crystal	symmetry	case	method	remark	surface energy γ [J/m^2]
(100)-oriented CoNiAl2 surface	Pmma	8.1 Å film	PBEsol	-	1.97
(010)-oriented Mg3ZnO4 surface	C2/m	4.5 Å film	PBEsol	-	2.23
(110)-oriented TaMo2 surface	Fmmm	6.6 Å film	EAM (force field)	-	2.50
(11-20)-oriented Co3Ge2 surface	P-6m2	3.9 Å film	PBEsol	-	1.62
ScAlN2	R-3m	(10-10) surface, 5.3 Å film	PBE	doubtful: it includes the strain energy of another functional's geometry	2.39
(0001)-oriented ilmenite nickel titanate surface	-	13.8 Å film	PBE	-	1.39
LiBiO3 (lithium bismuthate)	R-3c	(11-20) face, 8.2 Å film	PBEsol	doubtful: it includes the strain energy of another functional's geometry	1.25
(010)-oriented In2GaAlAs4 surface	Cm	4.2 Å film	SevenNet-l3i5 (machine-learned potential)	-	0.43
SrSi2 (strontium disilicide)	P4_132	(001) face, 4.9 Å film	AM05	doubtful: it includes the strain energy of another functional's geometry	0.91
InI (indium(I) iodide)	Cmcm	(001) face, 7.0 Å film	PBE	doubtful: it includes the strain energy of another functional's geometry	0.12
HfZrO4 (HZO)	P2_1/m	(001) face, 14.3 Å film	PBEsol	doubtful: the cells may differ in a second way, such as a distortion that only some of them made, so their differences needn't come from the stated change	1.29
(001)-oriented ThPd surface	Pnma	14.5 Å film	PET-OMat-S (machine-learned potential)	-	1.27
(11-20)-oriented B3BiAsSb surface	P3m1	7.3 Å film	LAK	doubtful: it includes the strain energy of another functional's geometry	0.91
(010)-oriented orthorhombic palladium monogermanide surface	-	7.1 Å film	PET-OMAD-S (machine-learned potential)	-	1.28
rock-salt ScS	Fm-3m	(110) surface, 7.3 Å film	PBEsol	-	1.13
(11-20)-oriented Ga2In3As5 surface	R3m	4.2 Å film	LDA	doubtful: it includes the strain energy of another functional's geometry	0.57